Calculated properties

1. IrGeSe4 [P-1]: LAK electronic density of states near the Fermi level (within about 0.4 eV) 0.588 states/eV per atom